Q: What does r2SCAN+U give for AlTiB2O6 in C2/c (remark: without scattering by spins)?
A: The lattice thermal conductivity along the a axis at room temperature from the Boltzmann transport equation with r2SCAN+U is 16.79 W/(m·K), the lattice contribution to the thermal conductivity along b at room temperature (Peierls–Boltzmann equation, r2SCAN with a Hubbard U correction) is 13.08 W/(m·K), the c-axis lattice thermal conductivity at room temperature from the Boltzmann transport equation with r2SCAN+U is 17.93 W/(m·K), the largest principal value of the r2SCAN+U BTE lattice thermal conductivity tensor at room temperature is 20.93 W/(m·K) and the average lattice thermal conductivity of the isotopically pure crystal at room temperature (BTE, r2SCAN+U) is 16.65 W/(m·K).